Compound; Space group; Theory; Result
Rb2LiScF6; P4/mmm; HSE06; theoretical energy gap 7.20 eV
CuTe2I; P21/c; r2SCAN+rVV10; "electron effective mass for density of states calculations 1.47 m_e; minimum directional electron effective mass 0.72 m_e; heaviest principal electron mass 3.54 m_e; energy of the next band above the CBM at the same k-point, relative to the CBM 0.55 eV; m*_DOS,h 5.30 m_e; smallest principal effective mass of holes 1.09 m_e"